First-principles data

At the HSE06 on r2SCAN geometries level, an O atom (bonded to 1 In, 1 Ga and 2 Zn; 2.95 Å from the defect) at an O vacancy (charge +2; the missing O was bonded to 2 In and 1 Zn; nearest metals Zn at 2.1 Å, In at 2.2 Å, In at 2.4 Å, Ga at 3.1 Å and Ga at 3.4 Å) in amorphous InGaZnO4 (remark: such values missed their lab check; a learned potential made the glass) shows a ¹⁷O C_Q of 3.58 MHz.